Calculated properties

Within DSH, Al1 Ga1 N3 Sc1 (P3m1) is found to have a calculated band gap of 2.8 eV. Within r2SCAN, MgIn2SeS3 (P1) (+3.6% uniaxial strain along [100], other dimensions held) is found to have a static permittivity of 8.